Computed values

HSE06 predicts that Ge substituting for In (site 2 of 3) in In5AlP6 (Pmm2) (1 in 10) has a theoretical largest gap near EF of 1.119 eV and a theoretical gap between the highest occupied and lowest unoccupied levels of 0.000 eV.
GAM predicts that orthorhombic Fe4CoNi3Pt4 (Imm2, #44) (remark: doubtful: it includes the strain energy of another functional's geometry) has a ΔH_mix relative to FeCoPt (P63/mmc) and FeNiPt (P63/mmc) of -0.279 meV atom⁻¹.
Hartree-Fock gives double perovskite Ba2MoNiO6 (remark: not the ground state) a theoretical largest gap near EF of 11.50 eV and a theoretical gap between the highest occupied and lowest unoccupied levels of 11.50 eV.
v2-sregTM predicts that the (001) face of tetragonal V4Al5 (I4/mmm, #139) (3.5 Å film) has a workfunction of 4.34 eV.
HSE12s gives the (10-10) face of rhombohedral BaGdO3 (R-3c, #167) (7.1 Å film) a largest on-site spin moment of 6.921 Bohr magnetons.
GAM predicts that the (11-20) face of trigonal RaPbTeO6 (P312, #149) (8.3 Å film) has a theoretical bandgap of 1.48 eV.
PET-OMat-S (machine-learned potential) predicts that bismuth-site gold (Au_Bi) in rhombohedral Pd3Bi3Sb (R-3, #148) (1 in 12) has a ΔE_sub of 0.28 eV.
WC predicts that Ru2NiAgAl6 (Amm2) has a near-Fermi-level density of states (DOS, window half-width ≈ 0.4 eV) of 0.218 states/eV per atom.
r²SCAN gives magnesium-site bismuth (Bi_Mg) in tetragonal MgZnSn2As4 (I-4, #82) (1 in 5) a unit-cell parameter a of 6.018 Å, a c lattice constant of 11.99 Å, a ⟨d⟩ from the doped site to its 4 NNs of 2.855 Å and a relative change in volume per atom of 2.553 %.
r²SCAN predicts that scandium-site niobium (Nb_Sc) in scheelite-type scandium vanadate (1 in 8) has a ΔE_sub of 2.64 eV.
r²SCAN predicts that a neutral missing oxygen atom (v_O) (next to 2 Ni) in rhombohedral BiInNi2O6 (R3, #146) (40-atom cell) has a largest atomic shift in the host crystal of 0.264 Å.
MACE-MPA-0 (machine-learned potential) predicts that neutral gold on the platinum site (Au_Pt) (next to 1 Au and 11 Pt) in tetragonal Pt8Au (I4/mmm, #139) (27-atom cell, Pt-rich) has a defect formation enthalpy ΔHf of -0.08 eV.
PBEsol gives orthorhombic BaNiGe3 (Fmm2, #42) an average volume per atom of 19.7 Å3/atom.
SevenNet-0 (machine-learned potential) gives the (100) face of matlockite-type BaFI (P4/nmm, #129) (6.9 Å film) a γ_surf of 0.30 J/m^2.
rMS-RPBEl gives a neutral missing gallium atom (v_Ga) (next to 4 As) in trigonal InGa2N2As (P3m1, #156) (48-atom cell) (remark: doubtful) a total spin moment per cell of 0.334 Bohr magnetons and a largest on-site spin moment of 0.045 Bohr magnetons.
HSE06 predicts that trigonal FeCo4Ni (P3m1, #156) has a theoretical bandgap of 0.00 eV.
PBEsol gives the (11-20) face of hexagonal AgAuAl2O4 (P-6m2, #187) (4.3 Å film) a valence band maximum below the vacuum level of 4.54 eV.
LDA gives wurtz-stannite Cu2HgSiS4 a theoretical largest gap near EF of 0.682 eV and a theoretical gap between the highest occupied and lowest unoccupied levels of 0.682 eV.
r²SCAN gives the (010) face of monoclinic CuP4 (P21/c, #14) (4.8 Å film) a workfunction of 5.01 eV.
r²SCAN predicts that the (11-20) surface of Ru2BiO6 (P-31m) (5.2 Å film) has a theoretical bandgap of 0.00 eV.
LDA gives a (100)-oriented film of CaMg2Cu4 (about 13 Å thick (on the ordered crystal's own axes)) a theoretical bandgap of 0.00 eV.
HSE06 predicts that orthorhombic K2RbTlCd2Si2S8 (P222, #16) has a hole effective mass (harmonic mean over directions) of 1.725 mₑ.
PBEsol+DMFT gives chromium-site zinc (Zn_Cr) in cubic K2LiCrF6 (Fm-3m, #225) (1 in 4) a largest paramagnetic-state d-shell local moment at long times of 2.921 Bohr magnetons and a highest instantaneous on-site magnetic moment of the d electrons of 3.022 Bohr magnetons.
r2SCAN+rVV10 gives the (100) face of tetragonal TiPdNiAu (I-4m2, #119) (9.6 Å film) a near-Fermi-level density of states (DOS, window half-width ≈ 0.2 eV) of 0.747 states/eV per atom.